Calculated properties

compound  symmetry  method  result
potassium strontium cobalt bromide (KSrCoBr₅)  C2/c  r2SCAN+U+rVV10  electron DOS mass m_de 19 m_e; conduction-band effective DOS at room temperature 2e+21 cm⁻³; separation between the lowest conduction band and the next one of the same spin 0.00 eV; m_h 5.2 m_e; m_dh* 5.0 m_e; 300 K effective density of valence-band states N_V 2.8e+20 cm⁻³
MgTeO₄  Cmmm  r2SCAN shifted to the HSE06 gap  zero-frequency electronic refractive index 1.88; electronic part of the relative permittivity (ε_el) 3.54; refractive index n (λ = 589 nm) 1.92; birefringence in the long-wavelength limit 0.116; Δn at 589 nm 0.115; Abbe number 31
C₁₈H₇F₅  C2/c  r2SCAN+rVV10 shifted to the HSE06 gap  n at 589 nm along the indicatrix axis 10° from the crystallographic c axis 1.58; refractive index at 589 nm nearly normal to the bc plane 1.99; refractive index for 589 nm light polarised parallel to the b-axis 3.47
Ti-Ni-Al compound TiNi₁₅Al₄  P4/mmm  r²SCAN  formation energy per atom -0.44 eV/atom
Sn₃Se₂Cl₂  C2/m  r2SCAN+rVV10  electric field gradient V_zz at Se -5.66 ×10²¹ V/m²; Se quadrupolar asymmetry parameter η_Q 0.67; electric field gradient V_zz at Cl -5.09 ×10²¹ V/m²; Cl quadrupolar asymmetry parameter η_Q 0.11; Cl quadrupolar coupling magnitude 10.1 MHz; highest Cl NQR frequency 5.04 MHz
Cs₂KCmCl₆  Fm3̄m  HSE  calculated direct gap E_g^dir 6.11 eV; bandgap calculated with spin–orbit coupling (SOC) 5.58 eV
V-Cr-Al compound V₁₂CrAl₃  Pmmm  r²SCAN  cell volume per atom 13.6 Å³/atom
rubidium lanthanum cobalt chloride (RbLaCo₂Cl₈)  R3̄  HSE  calculated electronic band gap 4.37 eV
Ag4ZnIn2  C2/m  r²SCAN  volume-specific absorption cross-section σ_abs/V of a small sphere in H₂O (400–700 nm) 12 μm²/μm³; volume-specific absorption cross-section σ_abs/V of a small sphere in H₂O (700–1350 nm) 2.5 μm²/μm³
Ca-La-Mg-Ru compound CaLa₂MgRu  P4/mmm  r²SCAN  reflectivity (450 nm) 48 %; reflectivity (550 nm) 53 %; reflectivity (633 nm) 62 %; reflectivity (650 nm) 63 %
La₆ON₅  C2/m  r²SCAN  imaginary part of the interband dielectric function at 3 eV 3.0; imaginary part of the interband dielectric function at 5 eV 5.5
La-Y-Co compound La₃YCo  C2/m  r²SCAN  formation energy per atom 0.00 eV/atom